Relaxed structures from a DFT study of one In atom on free-standing graphene with a single C vacancy, at 4% biaxial tension

They can include metastable forms and reference structures, such as a clean host or a free molecule. Learned potentials proposed many of the starting structures, and made any amorphous part.

A slab (C71In, net moment 1 μB), relaxed in r2SCAN+rVV10:
72
Lattice="15.3176 0 0 -7.6588 13.2655 0 0 0 14" pbc="T T F"
C 5.133 0.004 6.202
C 7.657 0.001 6.189
C 5.119 1.479 6.203
C 7.661 1.474 6.194
C 10.206 1.469 6.223
C 3.837 2.223 6.219
C 6.388 2.214 6.194
C 8.937 2.21 6.205
C -1.289 3.739 6.225
C 3.838 3.704 6.191
C 6.387 3.687 6.191
C 8.937 3.683 6.203
C 11.489 3.691 6.223
C 1.3 3.756 6.197
C -2.564 4.45 6.202
C 5.11 4.426 6.184
C 7.661 4.42 6.194
C 10.213 4.42 6.205
C 0 4.467 6.199
C 2.57 4.462 6.172
C -2.558 5.912 6.185
C -0.003 5.921 6.175
C 2.557 5.917 6.164
C 5.105 5.896 6.175
C 7.659 5.89 6.191
C 10.212 5.893 6.194
C -1.282 6.648 6.177
C 1.274 6.649 6.165
C 3.827 6.634 6.166
C 6.38 6.626 6.184
C 8.935 6.625 6.194
C 11.486 6.633 6.189
C -3.824 8.097 6.189
C -1.28 8.113 6.175
C 1.267 8.111 6.165
C 3.812 8.092 6.164
C 6.369 8.089 6.191
C 8.937 8.091 6.203
C -2.553 8.841 6.183
C -0.008 8.848 6.171
C 2.538 8.837 6.165
C 5.08 8.808 6.173
C 7.652 8.83 6.219
C 10.221 8.817 6.202
C -5.08 10.275 6.221
C -2.545 10.313 6.189
C -0.007 10.317 6.175
C 2.529 10.307 6.175
C 5.055 10.261 6.197
C -3.811 11.043 6.211
C 3.79 11.031 6.199
C -1.275 11.055 6.183
C 1.26 11.051 6.177
C -3.78 12.526 6.221
C -1.266 12.528 6.189
C 1.26 12.524 6.185
C 3.776 12.511 6.225
C 2.523 13.26 6.202
C 2.616 0.001 6.282
C 2.572 1.508 6.281
C 11.495 2.207 6.264
C 1.297 2.316 6.323
C 7.639 10.283 6.28
C 6.302 10.983 6.322
C 8.966 10.998 6.281
C 12.76 1.476 6.362
C -1.273 2.289 6.371
C -6.177 12.409 6.404
C 5.04 13.222 6.371
C 0.032 1.704 6.554
C 6.2 12.385 6.552
In -7.65 13.259 7.836

A slab (C71In, net moment 1 μB), relaxed in r2SCAN+rVV10:
72
Lattice="15.3176 0 0 -7.6588 13.2655 0 0 0 14" pbc="T T F"
C 7.657 0 6.059
C 2.568 1.484 6.081
C 5.114 1.473 6.063
C 7.657 1.473 6.06
C 10.2 1.473 6.06
C 12.747 1.483 6.077
C -0.002 1.649 6.139
C 3.83 2.212 6.068
C 6.382 2.212 6.062
C 8.931 2.211 6.06
C 11.484 2.212 6.065
C -1.287 2.26 6.08
C 1.284 2.26 6.082
C -1.29 3.727 6.06
C 1.287 3.728 6.061
C 3.832 3.695 6.062
C 6.382 3.686 6.061
C 8.932 3.686 6.061
C 11.482 3.694 6.06
C -2.565 4.444 6.057
C -0.002 4.448 6.06
C 2.561 4.444 6.058
C 5.105 4.424 6.06
C 7.657 4.422 6.061
C 10.209 4.423 6.059
C -2.558 5.907 6.057
C -0.002 5.913 6.058
C 2.554 5.907 6.057
C 5.103 5.896 6.058
C 7.657 5.894 6.059
C 10.211 5.896 6.058
C -3.831 6.633 6.057
C -1.279 6.642 6.058
C 1.275 6.642 6.058
C 3.827 6.633 6.057
C 6.38 6.631 6.058
C 8.934 6.631 6.058
C -3.823 8.098 6.057
C -1.276 8.109 6.059
C 1.272 8.108 6.059
C 3.819 8.098 6.055
C 6.375 8.098 6.058
C 8.939 8.098 6.059
C -5.094 8.824 6.057
C -2.548 8.84 6.059
C -0.002 8.844 6.06
C 2.544 8.839 6.057
C 5.09 8.824 6.055
C 7.657 8.841 6.064
C -5.078 10.286 6.061
C -2.541 10.309 6.059
C -0.002 10.315 6.06
C 2.537 10.309 6.057
C 5.074 10.285 6.058
C 7.657 10.298 6.077
C -6.347 11.023 6.08
C -3.809 11.042 6.061
C 3.805 11.041 6.058
C 6.343 11.022 6.079
C -1.271 11.051 6.06
C 1.267 11.051 6.058
C -6.234 12.442 6.138
C 6.23 12.441 6.136
C -3.789 12.519 6.063
C -1.267 12.526 6.059
C 1.263 12.525 6.058
C 3.785 12.518 6.059
C -5.062 13.249 6.083
C 5.057 13.249 6.079
C -2.531 13.264 6.06
C 2.527 13.263 6.057
In 15.314 0 7.945
